At the HSE06 level, Ti2W [I4/mmm] (remark: without LO-TO splitting) shows a highest Γ-point phonon frequency of 281 cm⁻¹.
At the rigid-ion Morse (force field) level, barium digermanate [P-1] shows a G_H of 61.99 GPa, an aggregate Young's modulus Y (VRH) of 154.1 GPa, a highest Gamma-point phonon wavenumber of the calculated cell of 886.8 cm⁻¹, a VRH Poisson's ratio of 0.243, a v_L (polycrystal) of 5.501 km/s and a transverse elastic wave velocity in the polycrystal of 3.204 km/s.
At the HSE06 level, WTiMo2C4 [Pmm2] shows a calculated bandgap energy of 0.00 eV.
According to HISS, CsK2TlCl4 [P2/m] (+0.8% equibiaxial strain in (001)) has a calculated bandgap energy of 5.49 eV.